{"formula": "NiCu2SiO4", "sg": "P2/m", "case": "+0.8% uniaxial strain along [001]", "xc": "AM05+U", "net magnetic moment [μB/atom]": 0.25}